Computed values

TeSiO4 (space group Cmmm) by PBE+D3 => hole conductivity effective mass (directional harmonic mean) 0.506 m_0
Pb2SO5 (space group C2/m) by r2SCAN meta-GGA (remark: doubtful) => hole conductivity effective mass (directional harmonic mean) 1.815 m_0
Ga6PAs5 (space group P3m1), -1.2% (10-10) biaxial strain by DFT (PBEsol) => hole conductivity effective mass (directional harmonic mean) 0.128 m_0, total energy per atom referenced to zero strain 3.458 meV per atom, average of the two in-plane principal stresses (tension taken as positive) -1.962 GPa
strontium titanium lead oxide (Sr2TiPbO6) (space group Amm2) by r2SCAN meta-GGA (remark: doubtful) => hole conductivity effective mass (directional harmonic mean) 0.777 m_0
cadmium magnesium telluride (CdMgTe2) (space group P3m1) by r2SCAN meta-GGA => hole conductivity effective mass (directional harmonic mean) 0.359 m_0
Li2HfWO6 (space group R3), -4.5% uniaxial strain along [0001] by PW91 (remark: doubtful) => hole conductivity effective mass (directional harmonic mean) 3.485 m_0
Cd3SSeTe (space group Imm2) by r2SCAN meta-GGA => hole conductivity effective mass (directional harmonic mean) 0.247 m_0
magnesium zinc sulfide (Mg5ZnS6) (space group C2/m), uniaxial [100] strain of +2%, laterally clamped by r2SCAN meta-GGA => hole conductivity effective mass (directional harmonic mean) 0.725 m_0, total energy per atom referenced to zero strain 3.530 meV per atom, uniaxial stress (tension positive) 3.179 GPa
Pb3Zr2SnO9 (space group Cm) by r2SCAN meta-GGA (remark: doubtful) => hole conductivity effective mass (directional harmonic mean) 0.985 m_0
barium titanium oxide (Ba4Ti3O10) (space group Cmce), uniaxial [010] strain of +2.4%, laterally clamped by DFT (PBEsol) (remark: doubtful) => hole conductivity effective mass (directional harmonic mean) 1.621 m_0
zirconium hafnium oxide (Zr3HfO8) (space group Pmm2), +3% uniaxial deformation along [001] by r2SCAN meta-GGA (remark: doubtful) => hole conductivity effective mass (directional harmonic mean) 1.317 m_0
zinc aluminum tin nitride (ZnAl6SnN8) (space group Pm), -1.5% uniaxial deformation along [010] by DFT (PBE) => hole conductivity effective mass (directional harmonic mean) 0.714 m_0, total energy per atom referenced to zero strain 2.272 meV per atom, uniaxial stress (tension positive) -4.209 GPa
SrAgSH (space group P4/nmm) by r2SCAN meta-GGA (remark: doubtful) => hole conductivity effective mass (directional harmonic mean) 1.058 m_0
BaSnP2O8 (space group C2/m), -1.5% uniaxial deformation along [010] by vdW-DF-C09 (remark: doubtful) => hole conductivity effective mass (directional harmonic mean) 1.931 m_0
Mg2PBr (space group P-6m2), +4.5% shear strain between [1-100] and [11-20] by DFT (PBEsol) (remark: doubtful) => hole conductivity effective mass (directional harmonic mean) 0.665 m_0
cadmium zinc sulfide (CdZn5S6) (space group P3m1), external pressure of 1 GPa by r2SCAN meta-GGA => hole conductivity effective mass (directional harmonic mean) 0.625 m_0
SnSeS (space group P1), +1% (001) biaxial strain by DFT-LDA => hole conductivity effective mass (directional harmonic mean) 0.518 m_0, total energy per atom referenced to zero strain 1.842 meV per atom, average of the two in-plane principal stresses (tension taken as positive) 1.256 GPa
Ge2Al2O5 (space group P-3m1), fixed Ge2Ga2O5 cell by rVV10 => hole conductivity effective mass (directional harmonic mean) 1.022 m_0
LiCuIn2Te4 (space group I-4), +3% biaxial strain in the (001) plane, other dimensions held by optB88-vdW => hole conductivity effective mass (directional harmonic mean) 0.198 m_0
Cd2Zn3SeTe4 (space group R3m), -0.8% uniaxial deformation along [1-100] by DFT (PBEsol) => hole conductivity effective mass (directional harmonic mean) 0.219 m_0, total energy per atom referenced to zero strain 0.368 meV per atom, uniaxial stress (tension positive) -0.429 GPa
rock-salt LiBr (space group Fm-3m), at 1.5 GPa by TPSS (remark: doubtful) => hole conductivity effective mass (directional harmonic mean) 0.834 m_0
indium sulfide (InS), two-dimensional (2D) nanosheet, uniaxial strain εyy = +1.5%, y in-plane and ⊥ shortest lattice vector by DFT (PBE) (remark: doubtful) => hole conductivity effective mass (directional harmonic mean) 3.333 m_0
CrSi2 (space group P6422), +1.2% uniaxial strain along [0001] by DFT (PBEsol) => hole conductivity effective mass (directional harmonic mean) 1.070 m_0, total energy per atom referenced to zero strain 1.910 meV per atom, uniaxial stress (tension positive) 4.449 GPa; vs experiment: unstrained CrSi2 (C40, P6222): hole mass 3.2 m_e (density-of-states)
LiYPCl (space group R3m), +2.25% biaxial strain parallel to (0001), zero out-of-plane strain by DFT-LDA => hole conductivity effective mass (directional harmonic mean) 2.112 m_0
Mg5S4Se (space group R3m) by r2SCAN+D4 => hole conductivity effective mass (directional harmonic mean) 0.751 m_0
ferroelectric LiNbO3 (space group R3c) by SCAN => hole conductivity effective mass (directional harmonic mean) 1.934 m_0
chromium fluoride (CrF2) (space group P2_1/c), +1.5% uniaxial deformation along [100] by LAK => hole conductivity effective mass (directional harmonic mean) 5.362 m_0, largest single-site spin moment (m_max) 3.746 μ_B; vs experiment: unstrained CrF2 (distorted rutile, P21/c): ordered moment 4 μB (for Cr)
magnesium zinc oxide (Mg2Zn3O5) (space group I-4m2), uniaxial [001] strain of +1.5%, laterally clamped by DFT-LDA => hole conductivity effective mass (directional harmonic mean) 0.799 m_0
SnGeSeTe (space group R3m), +1.12% shear strain between [0001] and [1-100] by DFT (PBE) (remark: doubtful) => hole conductivity effective mass (directional harmonic mean) 0.147 m_0
lithium tantalum niobium oxide (Li2TaNbO6) (space group R3) by DFT (PBEsol) => hole conductivity effective mass (directional harmonic mean) 2.078 m_0
GeBi2Te4, sheet, -1% uniaxial strain along a shortest lattice vector by PW91 (remark: doubtful) => hole conductivity effective mass (directional harmonic mean) 0.399 m_0
lanthanum lutetium aluminum oxide (LaLuAl2O6) (space group I-42m), +1% uniaxial deformation along [110] by DFT (PBE) (remark: doubtful) => hole conductivity effective mass (directional harmonic mean) 1.158 m_0